First-principles data

* PbFCl-type NdSF: PBEsol+U+SOC net spin moment 0.98 μB per atom
* Cu1 Fe1 O4 Sr2 [#38], 1 + 1 superlattice: GGA-PBEsol net spin moment 0.41 μB per atom